DFT results

At the r2SCAN level, Mg3PN (Pm-3m) shows a ΔE_f of -0.88 eV atom⁻¹.
At the r2SCAN level, Ga3N2Nb6 (P63/mcm, hexagonal) shows a crystallographic density D_x of 7.98 g/cc, a cohesive energy per atom of 5.85 eV atom⁻¹ and an electronic density of states at the Fermi level N(E_F) of 0.278 per eV per atom.
At the r2SCAN+rVV10 with HSE06 band edges level, P42/mnm Ti2N(210) on P63mc AlN(0001)A, fit 2 (remark: this method failed a lab check: a barrier's change between two metals on one substrate) shows a Schottky barrier height for electrons of 2.41 eV and a Schottky barrier height for holes of 3.23 eV.
According to r2SCAN+rVV10, Pm-3m KMgF3(110) on P213 ZrOS(110) has a W_sep of 1.19 J/m², a minimum interfacial distance of 2.10 Å and a dipole potential step across the interface of -1.16 eV.